Crystal  Symmetry  Case  Theory  Remark  Result
zincite (ZnO)  -  Ag-N pair (AgZn–NO)  hybrid DFT (HSE06)  at or just beyond a band edge in HSE06  (-2/-1) double acceptor level above the valence band 2.73 eV; (-2/-1) double acceptor level below the conduction band -0.20 eV
delafossite AgInO₂  R3̄m  interstitial H (Hᵢ), reservoirs: phases into which the host would decompose  r2SCAN with HSE06 band edges  -  defect formation enthalpy with the Fermi energy at midgap 1.13 eV
monoclinic ZrO₂  P2₁/c  Ca-Ti pair (CaZr–TiZr)  DFT (r2SCAN)  the host may rearrange around Ca_Zr–Ti_Zr(+1); a lower state of Ca_Zr–Ti_Zr(+1) may be missing; the host may rearrange around Ca_Zr(0)  E_b ((Ca(Zr)–Ti(Zr))⁺¹ formed from Ca(Zr)⁰ + Ti(Zr)⁺¹, energy cost of separating the pair) 0.88 eV
ordered Cd₀.₅Zn₀.₅Te  Cm  Dy dopant on a Cd site (DyCd), 2a (0, 0, 0)  hybrid DFT (HSE06)  4f levels left out  (0/+1) donor level above the valence band 1.82 eV; (0/+1) donor level below the conduction band 0.01 eV